Calculated properties

compound & space group & system & method & remark & result \\
\hline
unmodified MgO (100) surface & - & ordered monolayer of the amine C10H6F17N (R-NH2 → RNH2*, R = 1H,1H,2H,2H-perfluorodecyl), 2-molecule cell, 3.25 molecules/nm² & rev-vdW-DF2 & this kind of calculation missed its lab check; such changes were mostly too negative & change in work function after coating, taken as the vacuum-level step with band bending neglected -0.80 eV \\
zirconium (Zr) & P63/mmc, no. 194 & stretched along [2-1-10], otherwise unconstrained & r2SCAN & - & true stress σ at a tensile strain of 1% 1.11 GPa; true stress σ at a tensile strain of 2.5% 2.65 GPa; true stress σ at a tensile strain of 3.8% 3.60 GPa; true stress σ at a tensile strain of 4.4% 3.89 GPa; true stress σ at a tensile strain of 5% 4.03 GPa; true stress σ at a tensile strain of 5.3% 4.03 GPa \\
diamond cubic Si & Fd-3m & Al on Si's site next to interstitial Si, net spin 1 μB at charge +2 and 0 μB at charge +1 & HISS & it has rearranged away from the named sites; such values missed their lab check & emission FWHM at 0 K for electron capture in charge state +2 0.05 eV; emission FWHM at 0 K for hole capture in charge state +1 0.05 eV \\
gaseous LaH(tBu) & - & name: (tert-butyl)hydridolanthanum & ωB97M-V//ωB97X-D3(BJ) & not checked against measurements & electron affinity (adiabatic) 0.70 eV \\
B at the fcc Cu Σ19(331)[1-10] symmetric tilt grain boundary & - & one impurity atom per 1.11 nm² & r2SCAN & only its sign was checked against measurements & Rice-Wang strengthening energy per solute atom (positive = strengthening, negative = embrittling), solute left at its as-cleaved site 0.93 eV; segregation-induced change in ideal work of fracture per unit area, solute staying at its as-cleaved site 0.13 J/m^2 \\
α-AlF3(01-12) at its sixfold-coordinated site & - & ligand transfer F* + NbCl5 → Cl* + NbFCl4, which hands Cl to a top Al atom (originally bonded to 6 F), surface area of 1.92 nm² per cell & transition-state theory on rev-vdW-DF2//r2SCAN+rVV10 & r2SCAN+rVV10 missed its lab check on barriers; a higher saddle may lie on the way; a lower path may exist; the products lie above the transition state & log10 r (r in s⁻¹ per free site) from the gas phase at 1 Torr, 350 °C 1.4; log10 k_ads→TS (s⁻¹) at 150 °C, adsorbed state as reactant -1.2; log10 k_ads→TS (s⁻¹) at 250 °C, adsorbed state as reactant 1.5; log10 k_ads→TS (s⁻¹) at 350 °C, adsorbed state as reactant 3.3 \\
C & Fd-3m & Al on C's site next to Al on C's site, charge +1, spin 1/2, about Cs symmetry, nucleus: C with 3 C at 1.50 to 1.51 Å and 1 Al at 1.94 Å, with the most spin & PBEsol on HSE06 geometries & - & carbon-13 contact hyperfine coupling 41.9 MHz; dipolar part of the ¹³C hyperfine interaction, (A∥ − A_iso)/2 30.1 MHz; local spin population from Voronoi analysis 0.255 electrons \\
gaseous SnHMe & - & name: hydrido(methyl)tin & binary-encounter-Bethe (BEB) theory on G0W0 levels//ωB97X-D3(BJ) & not checked against measurements & Maxwellian-averaged ionization rate coefficient at an electron temperature of 2 eV 6.4e-16 m³/s; Maxwellian-averaged ionization rate coefficient at an electron temperature of 3 eV 3.8e-15 m³/s; Maxwellian-averaged ionization rate coefficient at an electron temperature of 5 eV 1.9e-14 m³/s; Maxwellian-averaged ionization rate coefficient at an electron temperature of 10 eV 8e-14 m³/s \\
the reactant complex of the gas-phase oxidative addition CuCp + CH3CH2I → Cu(C2H5)CpI & - & singlet & ωB97X-D3(BJ) & - & C–I distance (bond broken in the reaction) 2.14 Å; Mayer bond index of the C-I bond that the reaction cleaves 1.00; d(Cu–C) for the bond formed by the reaction 3.45 Å; Mayer bond order (MBO) of the Cu–C bond created during the reaction 0.00; d(Cu–I) for the bond formed by the reaction 2.44 Å; Mayer bond order (MBO) of the Cu–I bond created during the reaction 0.63 \\
short-circuited Ru(0001)/HfO2(111)/Ru(0001) capacitor with a polar Pca2_1 film & - & 6 cation planes thick, hcp Ru strained to fit the film, abrupt single-domain model, polarization counted from cubic fluorite, polarized from bottom to top, with one O vacancy just under cation plane 6 from the bottom (by its place in the cubic fluorite), on a site that is threefold in the bulk, one per 45 Å², neutral cell, planes counted from the interface that the polarization points away from & r2SCAN+rVV10 & not checked against measurements & band shift due to the defect at cation plane 1, relative to EF -0.07 eV; band shift due to the defect at cation plane 2, relative to EF -0.21 eV; band shift due to the defect at cation plane 3, relative to EF -0.35 eV; band shift due to the defect at cation plane 4, relative to EF -0.46 eV; band shift due to the defect at cation plane 5, relative to EF -0.55 eV; band shift due to the defect at cation plane 6, relative to EF 0.02 eV \\
the gas-phase protolysis SiH(CH3)2(NH2) + NH3 → SiH(CH3)(NH2)2 + CH4 & - & - & transition-state theory with Eckart tunneling on PBE0-D3(BJ)//ωB97X-D3(BJ) & the same calculation in ωB97M-V missed its lab check on rates & log10(k∞/cm³ molecule⁻¹ s⁻¹) at 100 °C -37.9; log10(k∞/cm³ molecule⁻¹ s⁻¹) at 200 °C -32.9; log10(k∞/cm³ molecule⁻¹ s⁻¹) at 300 °C -29.6; log10(k∞/cm³ molecule⁻¹ s⁻¹) at 400 °C -27.2 \\
α-cristobalite SiO2(101) with 4.9 single silanols per nm² & - & reaction Sn-O-H* + GaMe3 → Sn-O-GaMe2* + CH4 (next cycle's ligand exchange; following O-H* + SnCl4 → O-SnCl3* + HCl and then O-SnCl3* + H2O → O-SnCl2(OH)* + HCl and then O-SnCl2(OH)* + H2O → O-SnCl(OH)2* + HCl and then O-SnCl(OH)2* + H2O → O-Sn(OH)3* + HCl; the grafted Sn is bonded to one O and one OH of the surface), 1.63 nm² cell & HSE06-D3(BJ)//r2SCAN+rVV10 & the starting surface has a lower form & lowest unoccupied eigenvalue of the final-state slab (E_vac = 0, any gas-phase product removed) -2.54 eV \\
4H-carborundum & P63mc, no. 186 & B-Si pair (B(C)–Si(C)), 4H polytype, charge 0, spin 1/2, on the quasi-cubic site of C and the quasi-cubic site of C, about C1 symmetry, nucleus: B with 4 Si at 1.92 to 1.98 Å, part of the defect and with the most spin & PBEsol on HSE06 geometries & - & isotropic ¹¹B hyperfine coupling constant 16.1 MHz; axial part b of the boron-11 hyperfine tensor (where A∥ = a + 2b) 13.4 MHz; ¹¹B quadrupolar coupling constant CQ 1.21 MHz; local spin population from Voronoi analysis 0.194 electrons \\
Hf0.5Zr0.5O2:(La,V) in the polar Pca2₁ phase, on 9.38% and 9.38% of cation sites respectively & - & zero stress, single Hf13Zr13La3V3O64 SQS, single domain, axis 1 ∥ long axis, axis 3 ∥ P (fluorite reference) & PBEsol & not checked against measurements; the polar phase is strongly distorted; functionals disagree widely & effective thin-film piezoelectric constant d33,f, clamped in plane, along c -15.03 pm/V \\
Si0.5Ge0.5(100)-(2×1) at 1 ML H coverage (one H on each dimer atom) & - & band of the C-C stretch of CH3 bonded to C (mixed with the N-C stretch of CH2 bonded to C and N; the lower in wavenumber of 2 such; 2 modes per cell) at the reacting site after the step Si-H* + Hf(NEtMe)4 → Si-Hf(NEtMe)3* + HNEtMe, in-plane cell area of 1.2 nm² & PBEsol & one random arrangement of the alloy; the product may have lower forms & ω_harm (intensity-weighted mean) 883 cm-1 \\
a-InGaZnO4 with 6.9 OH/nm² & - & reaction O-H* + Ta(NMe2)5 → O-Ta(NMe2)4* + HNMe2 (first ligand exchange), A = 1.16 nm² per surface cell & RPBE//r2SCAN+rVV10 & r2SCAN+rVV10 missed its lab check on barriers; a barrierless path may exist; one patch of a glass that a learned potential made; other bonds change too; the saddle may be that of another motion & overall energy barrier including desorption (largest rise from any state to a later one) 1.11 eV \\
gaseous Si(NMe2)3(OEt) & - & name: tris(dimethylamino)(ethoxy)silane & binary-encounter-Bethe (BEB) theory on Hartree-Fock orbitals with an ωB97M-V threshold & this method missed its lab check & total electron ionization (EI) cross-section maximum 32.2 Å² \\
H_i near the a-HfO2/a-Al2O3 interface & - & site in a-Al2O3 at 1.1 Å from interface no. 1, bound to 1 O in the +1 state and to 1 Al plus 1 Hf in the -1 state & HSE06 & one site in one model & total spin moment in charge state 0 1 Bohr magnetons; IAO charge on the hydrogen atom (q = 0) 0.06 e; largest atomic Hirshfeld spin population, on H, charge state 0 0.60 Bohr magnetons \\
Si2N2O & Cmc21 & Cr on Si's site, charge -1, spin 3/2, about C1 symmetry, nucleus: Cr with 1 O at 1.84 Å and 3 N at 1.91 to 1.92 Å, part of the defect and with the most spin & HSE06 & not checked against measurements & chromium-53 nuclear quadrupole coupling constant (NQCC) 33.1 MHz; asymmetry of the EFG tensor 0.68 \\
thermal ALD of IrAl on Al/Ir-terminated IrAl(110) from Ir(acac)(CO)2, then Al(CH3)2Cl, then H2 & - & doses: 10 Pa for 2 s then 100 Pa for 10 s then 100 Pa for 10 s, with 5 s purges, acac: acetylacetonate & a mean-field microkinetic model on rev-vdW-DF2 (worse than guessing on published processes) & this model missed its lab check; growth from the precursor alone may be false; the model has no sink for the precursor's carbon, so any that stays limits growth; some by-products' volatility is assumed; no growth of IrAl; that may be false, as this functional puts deposition too far uphill; not yet steady & net areal density of Al atoms added per cycle at 400 °C 0.11 atoms/nm² \\
amorphous Ga-Zn-O with Ga:Zn = 2:1 & - & O atom (bonded to 2 Ga and 1 Zn; 3.78 Å from the defect) at an O vacancy with one H 2.6 Å away (charge -1; as H on metal; the missing O was bonded to 3 Ga; the metals nearest to the vacant site are Ga at 1.4 Å, Ga at 1.6 Å, Ga at 2.2 Å, Ga at 3.4 Å and Zn at 3.4 Å) & LAK on r2SCAN geometries & such values missed their lab check; a learned potential made the glass; metals trap two of the electrons & ¹⁷O NMR quadrupolar coupling parameter C_Q 4.76 MHz \\
reaction Ir(MeCp)(chd)* → Ir(MeCp)* + chd* on Ir(211) precovered with 7.7 NH per nm² & - & 1.82 nm² cell, chd: 1,3-cyclohexadiene & optB88-vdW//rev-vdW-DF2 & the same calculation in rev-vdW-DF2 missed its lab check on clean surfaces' barriers; the barrier may be far too high, as the path may not begin at the reactant's lowest pose; a lower path may have been missed; DFT didn't follow the whole path & transition-state energy referenced to the vapor-phase reactant 0.06 eV \\
β-trisilicon tetranitride & P63/m, no. 176 & Hf-Si pair (Hf(Si)–Si(N)), charge -2, spin 1/2, on the N site with 3 Si at a mean 1.74 Å, about C1 symmetry, nucleus: Si with 3 N at 1.75 to 1.87 Å and 1 Si at 2.46 Å, 2.46 Å from the atom with the most spin & PBEsol on HSE06 geometries & - & local spin population from Voronoi analysis 0.017 electrons \\
product complex of the gas-phase protolysis Co(acac)2 + HI → Co(acac)I + Hacac & - & quartet; Hacac: acetylacetone (enol), acac: acetylacetonate & PBE0-D3(BJ)//ωB97X-D3(BJ) & not checked against measurements & enthalpy at 298 K with respect to the infinitely separated reactants -76.3 kJ/mol \\